Calculations on an extra Ni atom in borophosphosilicate glass with three B and two P to 14 Si (charge +1, mean over cells) with r2SCAN+rVV10 on r2SCAN geometries (remark: not checked against measurements; the glass is a bond-switching model) yield a barrier to migrate 10 Å from its lowest site of 1.65 eV.
With hybrid DFT (HSE06), we obtain for the N_2O≡Si• dangling bond with added S, near the Si4O5N2/Si(001) interface (z = 4.1 Å into amorphous Si4O5N2, with z = 0 at interface 1) (remark: one site in one model; the passivant also bonds to other atoms; its rebonding leaves an atom further out short of a bond) a net spin moment (charge state +1) of 0.00 μB, a length of the S atom's shortest bond, to Si (charge state +1) of 2.092 Å and an intrinsic atomic orbital (IAO) charge of the S atom (charge state +1) of -0.39 e.
With DFT (PBEsol), we obtain for diffusion of the pair of substitutional Cu and a vacancy on Ta sites along the (10-13) twin boundary in WC-type TaN (remark: not checked against measurements; not relaxed in its magnetic state) a segregation energy from the same defect in bulk TaN (negative if bound) of -3.22 eV.
With harmonic transition-state theory on RPBE//rev-vdW-DF2, we obtain for the reaction Mo(N(CH3)2)4* → Mo(N(CH3)2)3* + N(CH3)2* on Si-terminated tetragonal MoSi2(112) (remark: the barrier may be far too high, as the path may not begin at the reactant's lowest pose; no saddle, as the path falls straight to the products; further bonds break past the saddle) a log10 of the forward rate constant in s⁻¹ (200 °C) of 8.3, a log10 of the forward rate constant in s⁻¹ (300 °C) of 9.1, a log10 of the forward rate constant in s⁻¹ (400 °C) of 9.6, a log10 of the backward rate constant in s⁻¹ (300 °C, per site at unit coverages) of -16.8 and a log10 of the reaction probability per collision from the gas (300 °C) of -12.9.
With LAK ΔSCF on r2SCAN geometries, we obtain for an O atom (bonded to 2 Si at 1.65 Å with an angle of 123°; 2.9 Å from the defect's centre; 3.3 Å into the amorphous SiO2 from the electrode's outer plane) at C on O's site (1.4 Å outside the electrode's outer plane) in a stack of Mo(110)/amorphous SiO2/Mo(110) with an excess of 1.8 O atoms nm⁻² (remark: atoms' shifts narrowly missed their lab check; one small model of the interface; the stack has a lower, rebuilt form) a core-level O 1s binding-energy shift (relative to the same atom without the defect) of -0.55 eV.
With DFT (r2SCAN), we obtain for N on the O site adjacent to Si on the In site in cubic indium(III) oxide (charge +4, C1 symmetry, local vibrational mode: the 4th highest of 6 found about its light atoms) (remark: its lab check passed, but had no case like this; the defect has a further local mode, which wasn't calculated) an isotope shift of the harmonic wavenumber (³⁰Si in place of ²⁸Si at the defect's Si) of -5.3 cm-1, an isotope shift of the harmonic wavenumber (¹⁵N in place of ¹⁴N at the defect's N) of -1.4 cm-1 and an isotope shift of the harmonic wavenumber (¹⁸O in place of ¹⁶O at an O 1.65 Å from the defect's Si) of -28.0 cm-1.
Calculations on La on the Hf site adjacent to an O-site vacancy in ordered Hf0.5Zr0.5O2 [Pc] (polar orthorhombic phase, Hf and Zr in alternate (001) planes, charge +2, spin 1/2, on the O site with 2 Hf and 1 Zr at a mean 2.11 Å, about C1 symmetry, nucleus: Hf with 7 O at 2.09 to 2.20 Å, 2.14 Å from the atom with the most spin) with hybrid DFT (HSE06) (remark: the defect's images may have set the spin's place) yield a net spin on the atom (in its Voronoi cell) of -0.009 electrons, a net p spin on the atom (in its PAW sphere) of -0.001 electrons and a net d spin on the atom (in its PAW sphere) of -0.009 electrons.
Calculations on Ni(CO)4 adsorbed on the C2H5-precovered (4.3 nm⁻²), Al/Ni-terminated NiAl(110) surface (0.94 nm² of surface per periodic cell) with rev-vdW-DF2 (remark: this method missed its lab check on clean surfaces; the layer rearranges into a higher form than its reference, and a lower one may exist) yield an adsorption energy (negative if bound) of -1.11 eV and a change in adsorption energy from the clean surface (positive if weaker) of 0.62 eV.
Calculations on the Mg_6 cluster on a 1T-PtSe2 monolayer (lowest in energy among the flat-lying isomers) with r2SCAN+rVV10 (remark: the flat form isn't level) yield a shortest Mg-Mg distance within the cluster of 2.82 Å, a shortest distance to a surface Se atom of 2.54 Å, a net Hirshfeld spin moment on the cluster of 0.0 μB and an adhesion energy against the free cluster frozen in this shape (positive if bound) of 5.88 eV.
Calculations on Ni diffusing by the vacancy mechanism in intermetallic OsAl [Pm-3m] (substitutional on the Al site, paired with an Al vacancy, chemical potentials limited by the elemental phases or spontaneous vacancy formation, competing compounds neglected) with PBEsol on r2SCAN geometries (remark: the same calculation in r2SCAN missed its lab check; an upper bound; diffusion in real samples may be far faster) yield an activation energy of diffusion with equilibrium vacancies (Os-rich) of 6.03 eV and an activation energy of diffusion with equilibrium vacancies (Al-rich) of 6.73 eV.
With DFT (r2SCAN), we obtain for N on As's site at the Ga core of the Lomer edge dislocation in GaAs [F-43m] (Burgers vector 1/2⟨110⟩, line along ⟨110⟩, glide plane (001), core structure: 5/7 ring, one defect per 16.0 Å of line) (remark: the crystal between the cell's cores is strongly sheared) a distance from N to its nearest atom (in the bulk, charge 0) of 2.07 Å, a Löwdin charge of N (in the bulk, charge 0) of -0.71 e and a relaxation volume (in the bulk, charge 0) of -29.3 Å³.
With ωB97M-V//ωB97X-D3(BJ), we obtain for the gas-phase dissociation Hf(OMe)3(OSiMe3)⁻ → Hf(OMe)2(OSiMe3)⁻ + OCH3 (remark: not checked against measurements; the ion is at best metastable) a dissociation energy at 0 K of 4.04 eV.